Calculated properties

thermal ALD of rhodium films on Rh(100) from the β-diketonate precursor Rh(acac)(CO)2 with N2H4 as the second reactant, doses: 10 Pa for 2 s then 100 Pa for 10 s, with 5 s purges, acac: acetylacetonate by a mean-field microkinetic model on optB88-vdW//rev-vdW-DF2 (worse than guessing on published processes) (remark: this model missed its lab check; the model has no sink for the precursor's carbon, so any that stays limits growth; saturation is unsure, as dense layers rebuild the surface; no growth of Rh, with solid C favoured; that may be false, as this functional puts deposition too far uphill) => net per-cycle Rh growth at 100 °C 0.00 atoms/nm², net per-cycle Rh growth at 200 °C 0.00 atoms/nm², net per-cycle Rh growth at 300 °C 0.024 atoms/nm²